First-principles data

r²SCAN+U run on monoclinic K2PuBr2Cl4 (C2/m) finished: spin splitting between the valence band edges = 0.38 eV, energy separation between the spin-up and spin-down conduction band minima = 1.09 eV
r2SCAN run on monoclinic La3Pd7P4 (C2/m) finished: reflectance at 450 nm = 45 %, reflectance at 550 nm = 46 %, reflectance at 633 nm = 47 %, reflectance at 650 nm = 47 %
r²SCAN shifted to the HSE06 gap run on rhombohedral SrCa2TeO6 (R-3) finished: photon energy hν at the 1 per micron onset of direct absorption = 5.82 eV, calculated E_onset − Eg = 0.61 eV, photon energy hν at the 10 per micron onset of direct absorption = 6.11 eV, linear absorption coefficient (direct transitions, 589 nm) = 0.00 per μm, η_max of an ideal 0.5 μm thick solar cell (direct transitions only) = 0.0 %
r2SCAN run on tetragonal La2Au3Zn4Sn (P-4m2) finished: interband imaginary permittivity ε″ at 3 eV = 11, interband imaginary permittivity ε″ at 5 eV = 7.4
r2SCAN run on Mn2RhCu (Pmm2) finished: average Bader volume of Mn = 12.0 Å³, average Bader volume of Rh = 17.3 Å³, average Bader volume of Cu = 12.7 Å³
r2SCAN run on YPt2Ge (Cmcm) finished: Y 4d PDOS at EF (states/eV/Y atom) = 0.34, Pt 5d PDOS at EF (states/eV/Pt atom) = 0.19, Ge 4s PDOS at EF (states/eV/Ge atom) = 0.020, Ge 4p PDOS at EF (states/eV/Ge atom) = 0.37
r²SCAN+U run on monoclinic Cs2PuO2Cl4 (C2/m) finished: formation enthalpy = -2.28 eV/atom
r2SCAN run on monoclinic Ni6Zn5Ga (P2/m) finished: occupation n_4p per Ga atom = 3.0, occupied Ga 4p band centre relative to EF = -4.44 eV